Simulation summary

Within Quantum ESPRESSO (PBE, equivalent core), the H3CO–Si–Si(O)–H surface dimer under +2% strain is found to have a Si 2p shift of the left atom of 0.63 eV.

Within VASP (PBE, half hole), F–Si–Si–H dimers is found to have a Si 2p shift of the left atom of 1.08 eV and a Si 2p shift of the right atom of 0.19 eV.

Within VASP (PBE, initial state), the H2N-Si-CH2-Si-NH2 dimer structure is found to have a Si 2p shift of the left atom of 0.34 eV and a Si 2p shift of the right atom of 0.14 eV.

a surface with H3CO–Si(O)(O)–Si–Br dimers under −1% strain was studied in VASP (PBE, initial state), where its Si 2p shift of the left atom equals 1.39 eV and its Si 2p shift of the right atom equals 0.54 eV.

Within Quantum ESPRESSO (PBE, equivalent core), the H–Si–Si–NH2 surface dimer under +1% strain is found to have a Si 2p shift of the left atom of 0.20 eV and a Si 2p shift of the right atom of 0.66 eV.

a surface with H2N–Si(O)(O)–Si–H dimers under −0.5% strain was studied in Quantum ESPRESSO (PBE, equivalent core), where its Si 2p shift of the left atom equals 2.87 eV and its Si 2p shift of the right atom equals 0.45 eV.